First-principles data

orthorhombic ordered W₀.₆Mo₀.₄Si₂ in No. 69 / WC / energy of formation -0.47 eV/atom
chalcopyrite copper thiogallate / PET-OMat-S (machine-learned potential) / energy of formation -0.58 eV/atom
trigonal CSi₃ in No. 156 / DFT (PBEsol) / energy of formation 0.28 eV/atom
orthorhombic ruthenium diboride in No. 59 / r2SCAN meta-GGA / energy of formation -0.31 eV/atom